DFT results

the reaction CH3C(CH2)(CH3)N* → CH3C(CH2)CH3* + N* on Si-terminated TaSi2(10-12)
functional: RPBE//rev-vdW-DF2
remark: the surface itself rearranges; the barrier may be far too high, as the path may not begin at the reactant's lowest pose
activation energy from the adsorbed reactant: 0.68 eV

α-quartz O2Si, defect pair of an Al-for-Si substitution and a missing O atom, in its lowest form at each charge
functional: HSE
remark: not checked against measurements
change in defect formation energy at -1.5% volumetric strain under hydrostatic deformation, charge state +1, Fermi level at the VBM: 17 meV
change in defect formation energy at +1.5% volumetric strain under hydrostatic deformation, charge state +1, Fermi level at the VBM: -19 meV
change in defect formation energy at -2% biaxial strain in the (001) plane for charge state +1, with the Fermi level at the VBM: 21 meV
change in defect formation energy at +2% biaxial strain in the (001) plane for charge state +1, with the Fermi level at the VBM: -58 meV
change in defect formation energy at -1% strain under uniaxial stress along [100] for charge state +1, most favorable orientation, Fermi level at the VBM: 1 meV
change in defect formation energy at +1% strain under uniaxial stress along [100] for charge state +1, most favorable orientation, Fermi level at the VBM: -7 meV

amorphous In-Ga oxide (In:Ga = 1:1), Ga atom (bonded to 4 O; 3.14 Å from the defect) at an O vacancy (charge 0; the missing O was bonded to 2 In and 1 Ga; nearest metals Ga at 1.5 Å, In at 1.7 Å, In at 2.7 Å, Ga at 3.1 Å and Ga at 3.2 Å)
functional: HSE06 on r2SCAN geometries
remark: such values missed their lab check; a learned potential made the glass
gallium-71 quadrupolar coupling C_Q: 11.8 MHz

Te-site Cr in free-standing 2H-MoTe2 single layer
functional: HSE
remark: a hybrid suits the metal reservoir poorly; a lower bound, as the guest's own compounds aren't counted; not checked against measurements
energy of formation when neutral, molybdenum-rich, taking chromium from its bcc crystal: 2.27 eV
energy of formation when neutral, tellurium-rich, taking chromium from its bcc crystal: 2.77 eV

HfSiO4 on (001)-oriented Si, O atom (bonded to 2 Si at 1.64 Å with an angle of 142°; 4.1 Å from the defect's centre; 0.1 Å into the Si from the interface) at a Si dangling bond (backed by three Si) (charge +1; 1.0 Å into the Si from the interface) in a stack
functional: PBEsol ΔSCF on HSE06 geometries
remark: atoms' shifts narrowly missed their lab check; one small model of the interface
O 1s chemical shift relative to the same atom in the absence of the defect: 0.19 eV
initial-state component of the O 1s CLS vs. the same atom in the defect-free cell: 0.33 eV
final-state contribution to the O 1s core-level shift relative to the same atom without the defect: -0.14 eV

Zn-site-doped ZnO (P63mc, [Al]/([Al]+[Zn]) = 2.78%, N_Al = 1.2×10²¹ cm⁻³), periodic array of neutral dopants, at the undoped r2SCAN lattice, no spin-orbit coupling
functional: HSE06 on r2SCAN geometries
remark: not checked against measurements
E_F − E_C (rigid-band approximation, undoped host at the same electron concentration): 1.175 eV
rigid-band DOS at E_F of the host at the same n-type carrier concentration: 1.9e+21 per eV per cm³

Cl-covered Si(001)-2×1, reaction Ge2H6(g) + Cl* → GeH3* + GeH3Cl(g) (exchange with a surface group; the two bonds swap partners) at a surface Si atom, 2.36 nm² cell
functional: RPBE//r2SCAN+rVV10
remark: not checked against measurements; other bonds change too; the product isn't quite the equation's
reverse barrier from the adsorbed products: 0.60 eV

gas-phase reaction Ru(C2H5)Cp(CO) + Si(OH)(NH2)3 → RuH(OSi(NH2)3)(C2H5)Cp(CO), second reactant: a molecular model of a silanol on nitride; surface modeled: silicon nitride
functional: PW6B95-D3(BJ)//ωB97X-D3(BJ)
remark: not checked against measurements; a species has a lower, rearranged form
ΔH_rxn at 298 K: 54.7 kJ/mol

AsB [F-43m], (110) APB, after sliding sideways from the ideal structure, with 10×10²⁰ free electrons per cm³
functional: HSE06 on r2SCAN geometries
remark: not checked against measurements; the cell has little or no gap
fault energy per unit area: 251 mJ/m²

pair of neutral Si and Sb atoms in vacuum, lowest electronic state found, relative to the separate atoms
functional: scalar-relativistic r2SCAN
remark: not checked against measurements; the basis may hold a barely bound electron too tightly
interaction energy ΔE_int at 0.4 Å: 2494.8 eV

non-crystalline HfO2 layer over a non-crystalline SiO2 underlayer, Hf atom (bonded to 6 O at 1.97 to 2.63 Å; 5.0 Å into the amorphous HfO2 from the interface) in a stack
functional: HSE
remark: one small model of the interface
Hf IAO charge (ground state): 1.50 e

stack of orthorhombic Hf0.5Zr0.5O2 between TiN(111) electrodes with 5.6 more O per nm², interface 1
functional: GGA-PBEsol
remark: one small model of the interface; the same calculation in HSE06 failed its lab check
metal/oxide electron barrier height: 0.09 eV

BH2N(C(CH3)(NCH3))(CH3) adsorbed on Ru(0001)
functional: detailed balance with unit sticking on RPBE//rev-vdW-DF2
remark: the same calculation in rev-vdW-DF2 missed its lab check on binding energies
log10 of the rate constant for desorption in s⁻¹ at 200 °C: 6.5
log10 of the rate constant for desorption in s⁻¹ at 300 °C: 9.0
log10 of the rate constant for desorption in s⁻¹ at 400 °C: 10.7

amorphous Ga-Zn mixed oxide with a molar Ga-to-Zn ratio of 1:1, Ga atom (bonded to 4 O at 1.79 to 1.85 Å), defect-free, quenched sample 2
functional: LAK on r2SCAN geometries
remark: such values missed their lab check; a learned potential made the glass
gallium-71 quadrupolar coupling C_Q: -15.9 MHz

H interstitial in amorphous In2O3, charge -1, as a hydroxyl whose O is bonded to In at 2.08 Å, In at 2.31 Å, with the next O 2.2 Å from H
functional: r²SCAN
remark: a learned potential made the glass; this method's wavenumbers just missed their lab check
O-H stretching vibration wavenumber without anharmonic correction: 3702 1/cm
d(O–H): 0.968 Å
Bader net charge on hydrogen: 0.60 e

amorphous In-Zn mixed oxide with a molar In-to-Zn ratio of 5:1, O atom (bonded to 3 In at 2.07 to 2.11 Å), defect-free, quenched sample 1
functional: HSE06 on r2SCAN geometries
remark: such values missed their lab check; a learned potential made the glass
nuclear quadrupole coupling constant C_Q of ¹⁷O: 8.17 MHz

dissociative attachment of a free electron to CH2(SiCl3)2 (gas phase, products SiCl3CHSiCl3⁻ and H), parent molecule: bis(trichlorosilyl)methane
functional: B2GP-PLYP-D3(BJ)//ωB97X-D3(BJ)
remark: not checked against measurements
thermodynamic threshold (T = 0 K): 0.76 eV

wurtzite Al0.67Sc0.33N doped with Be on 18.8% of cation sites and charge-compensated by vacancies on 6.25% of the N sites, stress-free, one quasi-random Al23Sc16Be9N45 cell
functional: r2SCAN+rVV10
average effective coordination number of N: 3.4
mean bond length at N sites: 1.882 Å

interstitial molecular O2 in amorphous Ga2O3, charge -1, as a superoxide ion, with O bonded to no metal, and O bonded to Ga at 1.93 Å
functional: r²SCAN
remark: a learned potential made the glass
O–O bond length: 1.322 Å
highest local vibrational mode frequency of the defect (harmonic, frozen host): 1190 1/cm
mean q_Bader of that O: -0.38 e

wurtzite Al0.75Sc0.25N carrying Hf on the cation sublattice at 2.08% site occupancy and C on the anion sublattice at 2.08% site occupancy, stress-free, one quasi-random Al35Sc12HfCN47 cell
functional: r²SCAN
remark: not checked against measurements
lattice parameter a: 3.240 Å
c lattice parameter: 5.005 Å

one Ti atom on unsupported 1H-MoS2 monolayer at 4% biaxial tensile strain with a closest pair of S vacancies split between the two faces
functional: r2SCAN+rVV10
remark: not checked against measurements; leaving the opening costs more
penetration barrier through the sheet from the landing site: 1.94 eV

amorphous InGaZnO4 with a low mass density of 5.24 g cm⁻³, Ga atom (bonded to 4 O; 3.03 Å from the defect) at interstitial H (charge +1; as a hydroxyl; nearest metals In at 2.6 Å, In at 2.7 Å, Ga at 3.0 Å, Ga at 3.1 Å and Zn at 3.1 Å)
functional: r²SCAN
remark: such values missed their lab check; a learned potential made the glass
gallium-71 quadrupolar coupling C_Q: -15.5 MHz
EFG asymmetry parameter η: 0.63

bare Mo(110), reaction NMe2* → NMe* + CH3* (ligand's decomposition on a metal; following HNMe2 → NMe2* + H), 1.12 nm² cell
functional: rev-vdW-DF2//r2SCAN+rVV10
activation barrier: 1.31 eV
activation energy of the reverse reaction: 2.65 eV

an O vacancy near the interface of Si4O5N2 on Si(001), 4.7 Å into the amorphous Si4O5N2 from interface 1, total charge 0, reaction: among the atoms of Si-Si + H2O, a step that breaks O-H and forms Si-H
functional: r2SCAN+rVV10
remark: one path at one site in one model; a more direct path may be much lower; may include a change elsewhere in the stack; not checked against measurements
E_a (forward): 0.19 eV
reverse reaction barrier: 3.48 eV

zinc-blende GaAs [F-43m], interstitial Ti, in its lowest form at each charge
functional: HSE
change in defect formation energy at -1.5% volumetric strain under hydrostatic deformation, charge state +2, Fermi level at the VBM: 108 meV
change in defect formation energy at +1.5% volumetric strain under hydrostatic deformation, charge state +2, Fermi level at the VBM: -102 meV
formation energy shift for q = +2 at E_F = E_V under -2% in-plane biaxial strain on (001), energetically preferred orientation: 316 meV
formation energy shift for q = +2 at E_F = E_V under +2% in-plane biaxial strain on (001), energetically preferred orientation: 109 meV
change in defect formation energy at -1% strain under uniaxial stress along [110] for charge state +2, most favorable orientation, Fermi level at the VBM: 155 meV
change in defect formation energy at +1% strain under uniaxial stress along [110] for charge state +2, most favorable orientation, Fermi level at the VBM: 25 meV

dissociative attachment of a free electron to CHF2 (gas phase, products CF2⁻ and H)
functional: CCSD(T)//ωB97X-D3(BJ)
remark: not checked against measurements
thermodynamic threshold (T = 0 K): 2.52 eV

fluorinated α-Al2O3(0001), with 15.3 F per nm², reaction Al* + F* + HNMe2(g) → Al(NMe2)* + HF(g) at a top Al atom (originally bonded to 3 O and 3 F), 1.37 nm² cell
functional: r2SCAN+rVV10
remark: not checked against measurements
reaction energy for uptake of the ligand: 2.00 eV

Ce-doped tetragonal HfO2 (P42/nmc) with 6.25% of the cation sites substituted, clamped to the polar phase's (001) plane at -1% biaxial strain, in its own lowest orientation, one quasi-random Hf30Ce2O64 cell
functional: r2SCAN+rVV10
density: 10.448 g/cm³
effective IR-active phonon frequency: 174 1/cm

amorphous In-Ga-Zn-O (In:Ga:Zn = 2:1:1), O atom (bonded to 2 In and 1 Ga; 3.50 Å from the defect) at an O vacancy (charge +2; the missing O was bonded to 2 In and 1 Zn; nearest metals In at 2.2 Å, Zn at 2.4 Å, In at 2.4 Å, In at 3.1 Å and Zn at 3.2 Å)
functional: r²SCAN
remark: such values missed their lab check; a learned potential made the glass
nuclear quadrupole coupling constant C_Q of ¹⁷O: 5.72 MHz
EFG asymmetry parameter η: 0.39

gas-phase dissociation SnMeBr⁻ → SnMe + Br⁻
functional: ωB97M-V//ωB97X-D3(BJ)
remark: not checked against measurements
E_diss at 0 K: 1.39 eV

pair of neutral P and Ar atoms in vacuum, lowest electronic state found, relative to the separate atoms
functional: scalar-relativistic CCSD(T)
remark: not checked against measurements
interaction energy ΔE_int at 0.45 Å: 904.1 eV
interaction energy ΔE_int at 0.5 Å: 674.4 eV
interaction energy ΔE_int at 0.6 Å: 405.0 eV
interaction energy ΔE_int at 0.7 Å: 264.2 eV
interaction energy ΔE_int at 0.8 Å: 181.6 eV
interaction energy ΔE_int at 0.9 Å: 125.0 eV

InP [P63mc], (0001) ESF, repeated every 51 Å
functional: r²SCAN
remark: not checked against measurements; a shift away from the gap comes only from the repetition
theoretical decrease in band gap: 0.020 eV
valence-band offset relative to the perfect crystal (positive when the edge is higher): -0.005 eV
conduction-band-edge shift with respect to the defect-free crystal, ΔE_CBM: -0.025 eV